Simulation summary

According to r2SCAN, BaPb2O3 (space group P-3) has a magnitude of the exchange splitting of the conduction band edge of 0.00 eV, a splitting between the lowest and next conduction bands at the conduction band minimum of 0.51 eV, a smallest separation ΔE_min to the next band for near-edge hole states of 0.77 eV, a lowest hole effective mass in any crystal direction of 1.41 m_0, a maximum eigenvalue of the hole effective-mass tensor of 3.41 m_0 and an energy separation between the VBM and the opposite-spin valence band edge of 0.00 eV.
According to a calculation of effective masses (r2SCAN on HSE06's structure, without spin-orbit coupling), BeAl2SiN4 (space group Pc, No. 7) has a magnitude of the exchange splitting of the conduction band edge of 0.00 eV, a splitting between the lowest and next conduction bands at the conduction band minimum of 0.58 eV, a smallest separation ΔE_min to the next band for near-edge hole states of 0.05 eV, a lowest hole effective mass in any crystal direction of 0.46 m_0, a maximum eigenvalue of the hole effective-mass tensor of 3.26 m_0 and an energy separation between the VBM and the opposite-spin valence band edge of 0.00 eV.
According to a calculation of effective masses (r2SCAN on HSE06's structure, without spin-orbit coupling), SrGa4O7 (space group C2/c, No. 15) has a magnitude of the exchange splitting of the conduction band edge of 0.00 eV, a splitting between the lowest and next conduction bands at the conduction band minimum of 2.87 eV, a smallest separation ΔE_min to the next band for near-edge hole states of 0.44 eV, a lowest hole effective mass in any crystal direction of 0.95 m_0, an energy separation between the VBM and the opposite-spin valence band edge of 0.00 eV and an energy separation between the highest and second-highest valence bands at the VBM k-point of 0.51 eV.
According to a calculation of effective masses (r2SCAN on HSE06's structure, without spin-orbit coupling), LiAlSi2N4 (space group Pc, No. 7) has a magnitude of the exchange splitting of the conduction band edge of 0.00 eV, a splitting between the lowest and next conduction bands at the conduction band minimum of 0.84 eV, a smallest separation ΔE_min to the next band for near-edge hole states of 0.03 eV, a lowest hole effective mass in any crystal direction of 0.87 m_0, a maximum eigenvalue of the hole effective-mass tensor of 3.05 m_0 and an energy separation between the VBM and the opposite-spin valence band edge of 0.00 eV.
According to a calculation of effective masses (r2SCAN on HSE06's structure, without spin-orbit coupling), BaY2O4 (space group Pnma, No. 62) has a magnitude of the exchange splitting of the conduction band edge of 0.00 eV, a splitting between the lowest and next conduction bands at the conduction band minimum of 0.67 eV, a smallest separation ΔE_min to the next band for near-edge hole states of 0.00 eV, a lowest hole effective mass in any crystal direction of 2.71 m_0, a maximum eigenvalue of the hole effective-mass tensor of 4.50 m_0 and an energy separation between the VBM and the opposite-spin valence band edge of 0.00 eV.
At the r2SCAN level, NaCu3Hf2O6 (space group C2/m, No. 12) shows a magnitude of the exchange splitting of the conduction band edge of 0.00 eV, a splitting between the lowest and next conduction bands at the conduction band minimum of 0.99 eV, a smallest separation ΔE_min to the next band for near-edge hole states of 0.00 eV, a lowest hole effective mass in any crystal direction of 2.84 m_0, a maximum eigenvalue of the hole effective-mass tensor of 12.02 m_0 and an energy separation between the VBM and the opposite-spin valence band edge of 0.00 eV.
According to r2SCAN, Sr4Sm4Ga3AlO16 (space group Cm) has a magnitude of the exchange splitting of the conduction band edge of 0.00 eV, a splitting between the lowest and next conduction bands at the conduction band minimum of 0.36 eV, a smallest separation ΔE_min to the next band for near-edge hole states of 0.00 eV, a lowest hole effective mass in any crystal direction of 6.97 m_0, a maximum eigenvalue of the hole effective-mass tensor of 18.2 m_0 and an energy separation between the VBM and the opposite-spin valence band edge of 0.00 eV.
At the a calculation of effective masses (r2SCAN on HSE06's structure, without spin-orbit coupling) level, LiZn2BS4 (space group Pna21, No. 33) shows a magnitude of the exchange splitting of the conduction band edge of 0.00 eV, a splitting between the lowest and next conduction bands at the conduction band minimum of 0.22 eV, a smallest separation ΔE_min to the next band for near-edge hole states of 0.07 eV, a lowest hole effective mass in any crystal direction of 0.40 m_0, a maximum eigenvalue of the hole effective-mass tensor of 1.94 m_0 and an energy separation between the VBM and the opposite-spin valence band edge of 0.00 eV.
According to a calculation of effective masses (r2SCAN on HSE06's structure, without spin-orbit coupling), Mg3Ga4O9 (space group C2/m, No. 12) has a magnitude of the exchange splitting of the conduction band edge of 0.00 eV, a splitting between the lowest and next conduction bands at the conduction band minimum of 0.76 eV, a smallest separation ΔE_min to the next band for near-edge hole states of 0.13 eV, a lowest hole effective mass in any crystal direction of 2.12 m_0, an energy separation between the VBM and the opposite-spin valence band edge of 0.00 eV and an energy separation between the highest and second-highest valence bands at the VBM k-point of 0.23 eV.
At the a calculation of effective masses (r2SCAN on HSE06's structure, without spin-orbit coupling) level, Zn3Al4O9 (space group R3m) shows a magnitude of the exchange splitting of the conduction band edge of 0.00 eV, a splitting between the lowest and next conduction bands at the conduction band minimum of 0.92 eV, a smallest separation ΔE_min to the next band for near-edge hole states of 0.00 eV, a lowest hole effective mass in any crystal direction of 2.06 m_0, an energy separation between the VBM and the opposite-spin valence band edge of 0.00 eV and an energy separation between the highest and second-highest valence bands at the VBM k-point of 0.00 eV.
According to r2SCAN, DyLuCu2O4 (space group R-3m, No. 166) has a magnitude of the exchange splitting of the conduction band edge of 0.00 eV, a splitting between the lowest and next conduction bands at the conduction band minimum of 1.52 eV, a smallest separation ΔE_min to the next band for near-edge hole states of 0.00 eV, a lowest hole effective mass in any crystal direction of 2.21 m_0, a maximum eigenvalue of the hole effective-mass tensor of 9.14 m_0 and an energy separation between the VBM and the opposite-spin valence band edge of 0.00 eV.
According to a calculation of effective masses (r2SCAN on HSE06's structure, without spin-orbit coupling), Zn4B6O13 (space group I-43m, No. 217) has a magnitude of the exchange splitting of the conduction band edge of 0.00 eV, a splitting between the lowest and next conduction bands at the conduction band minimum of 3.92 eV, a smallest separation ΔE_min to the next band for near-edge hole states of 0.00 eV, a lowest hole effective mass in any crystal direction of 4.60 m_0, a maximum eigenvalue of the hole effective-mass tensor of 4.60 m_0 and an energy separation between the VBM and the opposite-spin valence band edge of 0.00 eV.
At the a calculation of effective masses (r2SCAN on HSE06's structure, without spin-orbit coupling) level, BeSiN2 (space group P41212, No. 92) shows a magnitude of the exchange splitting of the conduction band edge of 0.00 eV, a splitting between the lowest and next conduction bands at the conduction band minimum of 0.58 eV, a smallest separation ΔE_min to the next band for near-edge hole states of 0.38 eV, a lowest hole effective mass in any crystal direction of 1.26 m_0, a maximum eigenvalue of the hole effective-mass tensor of 2.24 m_0 and an energy separation between the VBM and the opposite-spin valence band edge of 0.00 eV.
According to a calculation of effective masses (r2SCAN on HSE06's structure, without spin-orbit coupling), ZnHfN2 (space group P3m1) has a magnitude of the exchange splitting of the conduction band edge of 0.00 eV, a splitting between the lowest and next conduction bands at the conduction band minimum of 1.97 eV, a smallest separation ΔE_min to the next band for near-edge hole states of 0.00 eV, a lowest hole effective mass in any crystal direction of 0.44 m_0, a maximum eigenvalue of the hole effective-mass tensor of 1.65 m_0 and an energy separation between the VBM and the opposite-spin valence band edge of 0.00 eV.
At the r2SCAN level, NdCuO2 (space group R-3m) shows a magnitude of the exchange splitting of the conduction band edge of 0.00 eV, a splitting between the lowest and next conduction bands at the conduction band minimum of 1.63 eV, a smallest separation ΔE_min to the next band for near-edge hole states of 0.00 eV, a lowest hole effective mass in any crystal direction of 1.23 m_0, a maximum eigenvalue of the hole effective-mass tensor of 4.32 m_0 and an energy separation between the VBM and the opposite-spin valence band edge of 0.00 eV.
According to r2SCAN, KLiMgTe2 (space group I-4m2, No. 119) has a magnitude of the exchange splitting of the conduction band edge of 0.00 eV, a splitting between the lowest and next conduction bands at the conduction band minimum of 0.58 eV, a smallest separation ΔE_min to the next band for near-edge hole states of 0.20 eV, a lowest hole effective mass in any crystal direction of 0.36 m_0, a maximum eigenvalue of the hole effective-mass tensor of 1.60 m_0 and an energy separation between the VBM and the opposite-spin valence band edge of 0.00 eV.